{"formula": "monoclinic Ni3PdAu3In2", "sg": "No. 8", "xc": "DFT-PBEsol", "V/N [Å³/atom]": 15.1}
{"formula": "cubic Cs2AgIrCl6", "sg": "No. 225", "xc": "PET-OMat-S (machine-learned potential)", "V/N [Å³/atom]": 27.8}
{"formula": "monoclinic YBi2Cu3O6", "sg": "No. 12", "xc": "DFT (r2SCAN)", "V/N [Å³/atom]": 16.5}
{"formula": "triclinic Cs2KRbIn4O4", "sg": "No. 1", "xc": "DFT-PBEsol", "V/N [Å³/atom]": 25.4}